Simulation summary

Within LAK on r2SCAN geometries, an O atom (bonded to 1 In, 1 Ga and 1 Zn; 2.81 Å from the defect) at an O vacancy (charge 0; the missing O was bonded to 1 In and 2 Ga; nearest metals Ga at 1.6 Å, In at 1.7 Å, Ga at 2.5 Å, Zn at 3.0 Å and Ga at 3.5 Å) in low-density a-InGaZnO4 model with ρ = 5.53 g·cm⁻³ (remark: such values missed their lab check; a learned potential made the glass) is found to have an oxygen-17 quadrupolar coupling C_Q of -4.05 MHz.
HfCl4 adsorbed on α-cristobalite SiO2(101) (Si-H coverage 4.9 nm⁻²) (surface cell area 1.63 nm²) was studied in transition-state theory on optB88-vdW//r2SCAN+rVV10 (remark: not checked against measurements), where its log10 k_des (k_des in s⁻¹) for desorption of the intact molecule at 150 °C equals 11.4, its log10 k_des (k_des in s⁻¹) for desorption of the intact molecule at 250 °C equals 12.3 and its log10 k_des (k_des in s⁻¹) for desorption of the intact molecule at 350 °C equals 12.9.
an isolated Ru adatom on Cu(111) with 25% Bi in the top layer was studied in r2SCAN+rVV10 (remark: not checked against measurements; the adatom is metastable, as it's lower once it enters or rearranges the surface; functionals disagree on its spin; the added element's arrangement is assumed), where its E_d (hopping, easiest direction) equals 0.628 eV and its activation energy for adatom exchange with a surface atom equals 0.923 eV.
Within HSE06 on r2SCAN geometries, a Zn atom (bonded to 4 O; 3.92 Å from the defect) at interstitial H (charge -1; as H on metal; nearest metals In at 1.8 Å, In at 2.0 Å, Ga at 2.1 Å, In at 2.6 Å and In at 3.5 Å) in amorphous In-Ga-Zn oxide (In:Ga:Zn = 4:2:3) (remark: such values missed their lab check; a learned potential made the glass; usually not the lowest form at this charge) is found to have a nuclear quadrupole coupling constant C_Q of ⁶⁷Zn of -18.4 MHz.
gaseous Rh(CH2CHCH2)2(SiCl3) was studied in ωB97X-D3(BJ), where its μ equals 5.08 D.
Within rev-vdW-DF2, the reaction CCH2CH2CH(O)CHC* + O* → CCH2CHCH(O)CHC* + OH* on Ru(0001) is found to have a d(C–H) at the transition state for the bond being cleaved of 1.47 Å, a H-O bond length in the transition state (forming bond) of 1.33 Å, a TS imaginary mode frequency with a frozen slab (absolute value) of 1582 cm⁻¹, a transition-state net Bader charge of the adsorbate of -2.11 e and a ZPE correction to the forward barrier of -0.22 eV.
the first transition state in the aqueous cleavage of the In-N bond of [In(OH)3-NH2]⁻ (a cluster model of InN in an alkali) by HF (3 further explicit waters, etchant at 1 mol/L, a path on which the metal first binds the new group; at this point: In-F forms) was studied in ωB97M-V/SMD//B3LYP-D4, where its WBI(In–N_leaving) equals 0.38, its IAO charge on the central In atom equals 1.59 e, its leaving-nitrogen IAO charge equals -0.82 e and its WBI of the forming In–F bond equals 0.09.
Within r2SCAN + T-matrix and Boltzmann transport, a substitutional Hf atom in diamond cubic silicon (neutral charge state, relaxed off-site Hf, defect density 1e20 cm^-3) (remark: this method missed its lab check) is found to have a lattice thermal conductivity κ_L at 300 K in the mass-only approximation for defect scattering of 61.5 W/(m K) and a phonon thermal conductivity at 300 K with defect-induced force-constant changes but no mass difference of 69.2 W/(m K).
Within PBEsol ΔSCF on r2SCAN+rVV10 geometries, a C atom (in C6H16HfN2; bonded to 2 H, N and C; C-N 1.45 Å, C-C 1.52 Å) of the adsorbed product of the step O-H* + O-Hf(NEtMe)3* → (O)2Hf(NEtMe)2* + HNEtMe (earlier: Hf(NEtMe)4 binds at O-H and loses NEtMe as HNEtMe) on hydroxylated m-HfO2(-111) slab with 2.3 singly coordinated and 2.3 bridge-bonded OH groups per nm² of surface (adsorbate coverage of 0.76 per nm²) (remark: not checked against measurements; the product may have lower forms) is found to have a XPS chemical shift of C 1s vs. C bonded to 2 H, N and C in Hf(NEtMe)4(g) of -0.14 eV.
Within RPA@PBEsol//r2SCAN+rVV10, HBr adsorbed on the clean Mo(110) surface (molecular adsorption, coverage 0.89 nm⁻²) (remark: not checked against measurements; at best metastable, as a reacted form is lower in r2SCAN+rVV10) is found to have an electronic adsorption energy ΔE_ads, exothermic negative of -0.33 eV.
Within PBE0-D3(BJ)/SMD//B3LYP-D4 with no outer waters, the aqueous conversion of [Zr(NO3)(OH)3(H2O)2] (distorted octahedral, singlet, ligand bound by 1 O) to [Zr(NO3)(OH)3(H2O)3] (capped octahedral, singlet, ligand bound by 1 O) (balanced by liquid water; ligand, in any protonation state: nitrate) (remark: not checked against measurements) is found to have a standard Gibbs free energy change at 25 °C of 30.7 kJ mol⁻¹.
N2O on clean InP(110) (molecular adsorption, coverage 0.68 nm⁻²) was studied in rev-vdW-DF2//r2SCAN+rVV10 (remark: the same calculation in r2SCAN+rVV10 missed its lab check; at best metastable, as a reacted form is lower in r2SCAN+rVV10), where its electronic adsorption energy ΔE_ads, exothermic negative equals -0.28 eV.
diffusion of the Ru self-interstitial along the Σ5 (310)[001] symmetric tilt grain boundary in CsCl-type RuAl was studied in r2SCAN meta-GGA (remark: not checked against measurements), where its segregation energy of the defect from the RuAl lattice interior (negative = trapped at the boundary) equals -3.29 eV.
a threefold-coordinated In atom (two P neighbors, one O neighbor, one dangling bond) near the HfO2/In-terminated InP(001) interface (0.9 Å into the InP from interface 2, the lower cation-terminated (001) face of InP against HfO2, total charge 0, reaction: In• + H2 → In-H + H) was studied in HSE06 hybrid DFT (remark: one path at one site in one model; the dangling bond's spin starts on another atom; the released atom ends up bonded, not free; not checked against measurements), where its forward activation energy equals 1.86 eV, its activation energy of the reverse reaction equals 0.62 eV and its reaction energy equals 1.24 eV.
the gas-phase ion-pair formation e⁻ + ScCl3(OMe2) → ScCl3⁻ + Me2O⁺ + e⁻ was studied in ωB97M-V//ωB97X-D3(BJ) (remark: not checked against measurements), where its reaction threshold energy from thermochemistry at 0 K equals 9.31 eV.